DFT results

tetragonal Hf1 O7 Sr3 Zr1 in I4mm; r2SCAN (remark: doubtful: it includes the strain energy of another functional's geometry); formation energy -3.6 eV/atom
ZrNBr in Pmmn; r2SCAN (remark: doubtful); electron effective mass 0.51 m_e
S2 W1, atomically thin sheet, in the unit cell of WSe2; rev-vdW-DF2 (remark: without LO-TO splitting); highest zone-center phonon 409 cm-1
tetragonal Ni4 Sb4 W5 in I4/m; PBE; lattice constant a 9.982 Å; lattice constant c 4.365 Å
hexagonal Hf3 N8 Si3 in P-6; PBEsol; density 6.491 g/cm³; mean distance to the nearest neighbour 1.826 Å; lattice constant a 8.297 Å; lattice constant c 3.140 Å; mean distance from the Hf site to its 4 nearest neighbours 2.013 Å
tetragonal perovskite SrHfO3; vdW-DF-C09; formation energy -3.8 eV/atom [experimental value: SrHfO3 (monoclinic): formation enthalpy = -1827 kJ/mol]
tetragonal ordered Ta0.5Nb0.5Ru in P4/mmm; PBEsol; lattice constant a 3.020 Å; lattice constant c 6.828 Å; density 12.69 g/cm³; mean distance to the nearest neighbour 2.698 Å; shortest distance from Nb to its first shell of neighbours 2.811 Å; longest distance from Nb to its first shell of neighbours 3.020 Å
trigonal Pb3 S2 Se1 in P-3m1, under biaxial strain of -1.6% in the (0001) plane; HSE06; calculated band gap 0.2 eV
cubic Co in Fm-3m, NSP calculation; PBE (remark: doubtful: it includes the strain energy of another functional's geometry); energy relative to the ferromagnetic start 182.2 meV per Co atom
rhombohedral Ag1 Bi1 S2 in R-3m; PBE; lattice constant a 4.047 Å; lattice constant c 19.08 Å; density 7.011 g/cm³; mean distance to the nearest neighbour 2.811 Å [experimental value: a = 4.07, c = 19.06 Å (β, matildite); Ag1 Bi1 S2 (matildite, P-3m1): density = 6.99 g/cm³ (calculated from X-ray cell)]
rhombohedral ordered In1.5Ga0.5O3 in R32, under biaxial strain of +2.25% in the (10-10) plane; PBE+D3(BJ) (remark: doubtful); hole mass (harmonic mean over directions) 1.484 m_e
elpasolite Cs2AgInCl6, under biaxial strain of +1.5% in the (001) plane; PBE; electron effective mass 0.29 m_e
Bi in Pmma, started as Pmma; r2SCAN+D3(BJ) (remark: doubtful); density of states within about 0.2 eV of the Fermi level 0.503 states/eV per atom
trigonal Al1 Ga1 In1 P3 in P3m1; PBEsol; elastic constant C13 42.16 GPa; elastic constant C33 156.6 GPa; elastic constant C44 36.82 GPa; Poisson's ratio (Hill average) 0.272; Vickers hardness (empirical estimate) 6.338 GPa; longitudinal speed of sound in a polycrystal 5.908 km/s
rhombohedral Al1 Rh4 Sb1 Zr2 in R-3m, under biaxial strain of +2% in the (0001) plane; r2SCAN; strain normal to the (0001) plane -2.262 %
rhombohedral C1 Ge1 Pb1 S1 in R3m; rev-vdW-DF2; formation energy 0.4 eV/atom